First-principles data

We ran r²SCAN on F occupying the oxygen site in a-InGaZnO4 cooled from the melt at 3 K/ps (O site originally coordinated by two Ga at 1.84 and 1.86 Å and one In at 2.20 Å) (remark: a learned potential made the glass; not checked against measurements; one site in one model) and found that its reaction energy E_r for occupying the vacant O site from ½F2 (charge state going from 0 to +1, electron chemical potential at the CBM, negative if downhill) is -4.52 eV and its reaction energy E_r for occupying the vacant O site from ½F2 (charge state going from +2 to +1, electron chemical potential at the CBM, negative if downhill) is -5.74 eV.